Simulation summary

PBEsol on HSE06 geometries run on hexagonal gallium nitride, Fe_i, charge +1, spin 3/2, about C3v symmetry, nucleus: Ga with 4 N at 1.94 to 1.95 Å, 3.83 Å from the atom with the most spin, mean of 3 alike (remark: the isotropic part lacks core polarization) finished: A_iso(⁶⁹Ga) = -0.89 MHz, dipolar hyperfine coupling T(⁶⁹Ga) (A∥ = A_iso + 2T) = 0.43 MHz